Simulation summary

a Si dangling bond (backed by two Si and one O) near the interface of SiO2 on Si(001), 1.2 Å into the Si from interface 1, total charge 0, reaction: Si-H + HF → Si-F + H2 by HISS + transition-state theory with a kT/h prefactor (remark: one path at one site in one model; the reactants have a lower arrangement; not checked against measurements) -> base-10 logarithm of the zero-point-corrected forward rate in s⁻¹ at 125 °C 0.2, base-10 logarithm of the zero-point-corrected forward rate in s⁻¹ at 400 °C 5.6